DFT results

Ga3N2As in No. 156; HSEsol; volume per atom: 14.3 Å³/atom
Ta-Nb-Ru compound TaNb2Ru in No. 216; HSEsol; density of electronic states g(E) within roughly 0.2 eV on either side of the Fermi level: 0.541 states/eV per atom; avg. Fermi velocity vF: 5.404 10⁵ m/s
ordered Hf0.25Zr0.75 in No. 25; sX-LDA; calculated E_gap: 0.00 eV
Na2Al2SSe3 in No. 5; r²SCAN+D3(BJ)-ATM; average ε∞: 4.176; zero-frequency electronic refractive index (directional average): 2.044